crystal	symmetry	theory	mean first-shell distance ⟨R⟩ for the Pb site [Å]
Pb2TeSeO6	Pm	PBEsol	2.734